{"compound": "amorphous Ga-Zn oxide (Ga:Zn = 2:1)", "system": "Ga atom (bonded to 5 O; 2.59 Å from the defect) at interstitial H (charge -1; as a hydroxyl; nearest metals Ga at 2.4 Å, Ga at 2.6 Å, Ga at 2.9 Å, Zn at 3.0 Å and Ga at 3.1 Å)", "method": "LAK on r²SCAN geometries", "remark": "such values missed their lab check; a learned potential made the glass; metals trap two of the electrons", "C_Q(⁷¹Ga) [MHz]": -10.0}
{"compound": "a-Ga2O3", "system": "Ga atom (bonded to 4 O at 1.81 to 1.88 Å), quenched structure 6, no defects", "method": "r²SCAN", "remark": "such values missed their lab check; a learned potential made the glass", "C_Q(⁷¹Ga) [MHz]": 13.6, "quadrupolar asymmetry parameter ηQ": 0.54}
{"compound": "amorphous In-Ga-Zn oxide (In:Ga:Zn = 2:3:1)", "system": "Ga atom (bonded to 4 O; 2.27 Å from the defect) at an O vacancy (charge +2; the missing O was bonded to 2 Ga and 1 Zn; nearest metals Ga at 1.7 Å, Ga at 2.3 Å, Zn at 2.5 Å, Ga at 3.4 Å and Zn at 3.7 Å)", "method": "r²SCAN", "remark": "such values missed their lab check; a learned potential made the glass; includes a lasting rearrangement of the glass", "C_Q(⁷¹Ga) [MHz]": -22.0, "quadrupolar asymmetry parameter ηQ": 0.65}
{"compound": "amorphous In-Ga oxide (In:Ga = 1:2)", "system": "Ga atom (bonded to 4 O; to 5 O without the defect; 2.19 Å from the defect) at an O vacancy (charge +2; the missing O was bonded to 1 In and 2 Ga; nearest metals In at 2.1 Å, Ga at 2.2 Å, Ga at 2.4 Å, Ga at 3.0 Å and Ga at 3.7 Å)", "method": "HSE06 on r²SCAN geometries", "remark": "such values missed their lab check; a learned potential made the glass; includes a lasting rearrangement of the glass", "C_Q(⁷¹Ga) [MHz]": 26.6}
{"compound": "amorphous In-Ga-Zn oxide (In:Ga:Zn = 1:4:1)", "system": "Ga atom (bonded to 5 O at 1.87 to 2.09 Å), defect-free, quenched sample 8", "method": "r²SCAN", "remark": "such values missed their lab check; a learned potential made the glass", "C_Q(⁷¹Ga) [MHz]": -11.3, "quadrupolar asymmetry parameter ηQ": 0.39}
{"compound": "amorphous Ga-Zn oxide (Ga:Zn = 5:1)", "system": "Ga atom (neighbours O at 1.84, 1.84 and 1.87 Å; H at 1.55 Å; nearest metal Ga at 2.78 Å; 1.55 Å from the defect) at an O vacancy holding two H (charge 0; as two H on metals; the missing O was bonded to 3 Ga; nearest metals Ga at 1.7 Å, Ga at 1.9 Å, Ga at 2.3 Å, Ga at 3.3 Å and Ga at 3.4 Å)", "method": "HSE06 on r²SCAN geometries", "remark": "such values missed their lab check; a learned potential made the glass", "C_Q(⁷¹Ga) [MHz]": -28.3, "quadrupolar asymmetry parameter ηQ": 0.68}
{"compound": "amorphous In-Ga oxide (In:Ga = 1:5)", "system": "Ga atom (bonded to 4 O at 1.80 to 1.88 Å) (the higher in coupling of 2 such), defect-free, quenched sample 3", "method": "r²SCAN", "remark": "such values missed their lab check; a learned potential made the glass", "C_Q(⁷¹Ga) [MHz]": 17.6, "quadrupolar asymmetry parameter ηQ": 0.58}
{"compound": "amorphous mixed oxide of indium, gallium and zinc in the atomic proportions 1:2:1", "system": "Ga atom (with a share of the trapped electrons; neighbours O at 1.94, 2.01 and 2.07 Å; nearest metal Zn at 2.46 Å; 1.85 Å from the defect) at an O vacancy holding one H (charge -1; as H on metal; the missing O was bonded to 1 In, 1 Ga and 1 Zn; nearest metals Zn at 1.7 Å, Ga at 1.9 Å, In at 2.6 Å, Ga at 3.0 Å and Ga at 3.4 Å)", "method": "HSE06 on r²SCAN geometries", "remark": "such values missed their lab check; a learned potential made the glass; it may ionize in a larger cell; metals trap two of the electrons, and in HSE06 such forms are almost never as stable as charge +1", "C_Q(⁷¹Ga) [MHz]": -30.8, "quadrupolar asymmetry parameter ηQ": 0.39}
{"compound": "amorphous In-Ga-Zn oxide (In:Ga:Zn = 4:1:1)", "system": "Ga atom (bonded to 4 O; 2.79 Å from the defect) at an O vacancy holding two H (charge +2; as one H on metal and a hydroxyl; the missing O was bonded to 3 In and 1 Zn; nearest metals In at 2.1 Å, In at 2.3 Å, Zn at 2.3 Å, In at 2.6 Å and Ga at 3.3 Å)", "method": "HSE06 on r²SCAN geometries", "remark": "such values missed their lab check; a learned potential made the glass", "C_Q(⁷¹Ga) [MHz]": -21.0}
{"compound": "amorphous mixed oxide of indium, gallium and zinc in the atomic proportions 1:3:6", "system": "Ga atom (bonded to 5 O; 3.97 Å from the defect) at an O vacancy with one H 2.4 Å away (charge -1; as H on metal; the missing O was bonded to 2 In, 1 Ga and 1 Zn; the metals nearest to the vacant site are In at 1.7 Å, Ga at 1.9 Å, Zn at 2.3 Å, In at 2.6 Å and Zn at 3.4 Å)", "method": "r²SCAN", "remark": "such values missed their lab check; a learned potential made the glass; it may ionize in a larger cell; metals trap two of the electrons, and in HSE06 such forms are almost never as stable as charge +1", "C_Q(⁷¹Ga) [MHz]": 23.4, "quadrupolar asymmetry parameter ηQ": 0.80}
{"compound": "amorphous GaZnO_x (Ga/Zn = 1/2)", "system": "Ga atom (bonded to 4 O; 3.62 Å from the defect) at an O vacancy holding one H (charge -1; as H on metal; the missing O was bonded to 1 Ga and 3 Zn; nearest metals Ga at 1.7 Å, Zn at 1.9 Å, Zn at 2.1 Å, Zn at 2.3 Å and Ga at 3.5 Å)", "method": "HSE06 on r²SCAN geometries", "remark": "such values missed their lab check; a learned potential made the glass; metals trap two of the electrons, and in HSE06 such forms are almost never as stable as charge +1", "C_Q(⁷¹Ga) [MHz]": 14.5}
{"compound": "amorphous mixed oxide of indium, gallium and zinc in the atomic proportions 3:2:1", "system": "Ga atom (neighbours O at 1.84, 1.92, 2.00 and 2.02 Å; H at 1.75 Å; nearest metal In at 3.04 Å; 1.75 Å from the defect) at an O vacancy holding one H (charge +1; as H on metal; the missing O was bonded to 2 In and 1 Ga; nearest metals Ga at 1.8 Å, In at 2.2 Å, In at 2.3 Å, In at 3.6 Å and Ga at 3.7 Å)", "method": "HSE06 on r²SCAN geometries", "remark": "such values missed their lab check; a learned potential made the glass", "C_Q(⁷¹Ga) [MHz]": -14.0, "quadrupolar asymmetry parameter ηQ": 0.75}
{"compound": "amorphous Ga-Zn oxide (Ga:Zn = 1:5)", "system": "Ga atom (bonded to 4 O; 3.84 Å from the defect) at interstitial H (charge -1; as a hydroxyl; nearest metals Ga at 2.4 Å, Zn at 2.4 Å, Zn at 2.8 Å, Zn at 3.0 Å and Zn at 3.1 Å)", "method": "HSE06 on r²SCAN geometries", "remark": "such values missed their lab check; a learned potential made the glass; metals trap two of the electrons, and in HSE06 such forms are almost never as stable as charge +1; includes a lasting rearrangement of the glass", "C_Q(⁷¹Ga) [MHz]": 21.2}
{"compound": "amorphous mixed oxide of indium, gallium and zinc in the atomic proportions 2:1:1", "system": "Ga atom (neighbours O at 1.95, 1.96, 1.97, 2.11 and 2.13 Å; H at 1.61 Å; nearest metal Zn at 2.77 Å; 1.61 Å from the defect) at interstitial H (charge -1; as H on metal; nearest metals Ga at 1.6 Å, In at 2.6 Å, Ga at 2.7 Å, Zn at 2.7 Å and Ga at 2.8 Å)", "method": "r²SCAN", "remark": "such values missed their lab check; a learned potential made the glass; usually not the lowest form at this charge", "C_Q(⁷¹Ga) [MHz]": -25.8, "quadrupolar asymmetry parameter ηQ": 0.25}
{"compound": "amorphous InGaZnO4", "system": "Ga atom (bonded to 4 O; 3.42 Å from the defect) at an O vacancy with one H 2.7 Å away (charge -1; as H on metal; the missing O was bonded to 1 In and 3 Zn; the metals nearest to the vacant site are In at 1.4 Å, Zn at 2.2 Å, Zn at 2.4 Å, Zn at 3.0 Å and In at 3.2 Å)", "method": "r²SCAN", "remark": "such values missed their lab check; a learned potential made the glass; metals trap two of the electrons, and in HSE06 such forms are almost never as stable as charge +1; includes a lasting rearrangement of the glass", "C_Q(⁷¹Ga) [MHz]": 9.5, "quadrupolar asymmetry parameter ηQ": 0.12}
{"compound": "amorphous mixed oxide of indium, gallium and zinc in the atomic proportions 1:3:2", "system": "Ga atom (bonded to 4 O; 3.49 Å from the defect) at an O vacancy (charge 0; the missing O was bonded to 2 Ga and 2 Zn; nearest metals Zn at 1.5 Å, Ga at 1.5 Å, Zn at 2.3 Å, Ga at 2.3 Å and Ga at 3.5 Å)", "method": "r²SCAN", "remark": "such values missed their lab check; a learned potential made the glass", "C_Q(⁷¹Ga) [MHz]": -20.2, "quadrupolar asymmetry parameter ηQ": 0.35}
{"compound": "amorphous mixed oxide of indium, gallium and zinc in the atomic proportions 1:1:4", "system": "Ga atom (bonded to 4 O at 1.83 to 1.88 Å) (the lower in coupling of 2 such), quenched structure 5, no defects", "method": "HSE06 on r²SCAN geometries", "remark": "such values missed their lab check; a learned potential made the glass", "C_Q(⁷¹Ga) [MHz]": 12.9}
{"compound": "amorphous GaZnO_x (Ga/Zn = 1/1)", "system": "Ga atom (bonded to 4 O; 3.96 Å from the defect) at interstitial H (charge -1; as H on metal; nearest metals Zn at 1.6 Å, Zn at 2.2 Å, Zn at 2.4 Å, Zn at 2.8 Å and Ga at 2.8 Å)", "method": "LAK on r²SCAN geometries", "remark": "such values missed their lab check; a learned potential made the glass; usually not the lowest form at this charge; includes a lasting rearrangement of the glass; the sign means little, as η is near 1", "C_Q(⁷¹Ga) [MHz]": 19.4}
{"compound": "amorphous InGaO_x (In/Ga = 2/1)", "system": "Ga atom (bonded to 5 O; 3.11 Å from the defect) at interstitial H (charge -1; as H on metal; nearest metals In at 1.8 Å, In at 1.8 Å, Ga at 3.0 Å, Ga at 3.1 Å and In at 3.3 Å)", "method": "LAK on r²SCAN geometries", "remark": "such values missed their lab check; a learned potential made the glass; usually not the lowest form at this charge", "C_Q(⁷¹Ga) [MHz]": 25.0}